Computed values

transition-state theory with Eckart tunneling on ωB97M-V//ωB97X-D3(BJ) run on MoF₅ + CH₃CH(CH₃)OH → Mo(CH₃CH(CH₃)O)F₄ + HF (protonolysis, gas phase) (remark: this method missed its lab check on rates; overstated, as the saddle lies below the reactants) finished: log10 rate constant (cm3 molecule-1 s-1, 100 °C, high-P limit) = -12.1, log10 rate constant (cm3 molecule-1 s-1, 200 °C, high-P limit) = -12.9, log10 rate constant (cm3 molecule-1 s-1, 300 °C, high-P limit) = -13.3, log10 rate constant (cm3 molecule-1 s-1, 400 °C, high-P limit) = -13.6
transition-state theory with Eckart tunneling on ωB97M-V//ωB97X-D3(BJ) run on the gas-phase reaction Al(CH3)3 + HOSiH2OSiH2OH → Al(OSiH2OSiH2OH)(CH3)2 + CH4, path: direct proton transfer from the second OH; second reactant: a molecular model of a pair of neighbouring silanols; surface modeled: silica (remark: not checked against measurements; overstated, as the saddle lies below the reactants) finished: log10 rate constant (cm3 molecule-1 s-1, 100 °C, high-P limit) = -12.0, log10 rate constant (cm3 molecule-1 s-1, 200 °C, high-P limit) = -12.8, log10 rate constant (cm3 molecule-1 s-1, 300 °C, high-P limit) = -13.3, log10 rate constant (cm3 molecule-1 s-1, 400 °C, high-P limit) = -13.6
transition-state theory with Eckart tunneling on PW6B95-D3(BJ)//ωB97X-D3(BJ) run on gas-phase reaction of Ir(CH₂CHCH₂)(CO)₂ with CH₃OH giving the oxidative-addition product IrH(CH₂CHCH₂)(CH₃O)(CO)₂ (remark: the same calculation in ωB97M-V missed its lab check on rates; may be far slower at low pressure) finished: log10 rate constant (cm3 molecule-1 s-1, 100 °C, high-P limit) = -34.7, log10 rate constant (cm3 molecule-1 s-1, 200 °C, high-P limit) = -30.6, log10 rate constant (cm3 molecule-1 s-1, 300 °C, high-P limit) = -27.8, log10 rate constant (cm3 molecule-1 s-1, 400 °C, high-P limit) = -25.8
transition-state theory with Eckart tunneling on PBE0-D3(BJ)//ωB97X-D3(BJ) run on protonolysis reaction BHBr₂(g) + H₂(g) → BH₂Br(g) + HBr(g) (remark: the same calculation in ωB97M-V missed its lab check on rates) finished: log10 rate constant (cm3 molecule-1 s-1, 100 °C, high-P limit) = -25.9, log10 rate constant (cm3 molecule-1 s-1, 200 °C, high-P limit) = -22.9, log10 rate constant (cm3 molecule-1 s-1, 300 °C, high-P limit) = -20.9, log10 rate constant (cm3 molecule-1 s-1, 400 °C, high-P limit) = -19.5